Computed values

Q: What does WC give for a (100)-oriented tetragonal Mg4RhCu surface [I422] (6.3 Å film) (remark: doubtful: it includes the strain energy of another functional's geometry)?
A: The surface energy per unit area is 1.48 J/m².